Ga-vacancy defect near the interface of a pseudomorphically strained In0.5Ga0.5As epilayer on InP(001), 5.2 Å from interface 1 on the In0.5Ga0.5As side, site with 4 As neighbors by HSE06 (remark: one site in one model; one charge is only metastable; the defect moves or rebonds away from this site; not converged with the cell's size; this method missed its lab check) -> Fermi level position above the InP VBM where the stable charge state changes between +2 and +1 -0.05 eV, trap level (+2/+1) below EC of InP 1.37 eV, Fermi level position above the In0.5Ga0.5As VBM where the stable charge state changes between +1 and 0 0.93 eV, trap level (+1/0) below EC of In0.5Ga0.5As -0.42 eV, Fermi level position above the InP VBM where the stable charge state changes between +1 and 0 1.40 eV, trap level (+1/0) below EC of InP -0.08 eV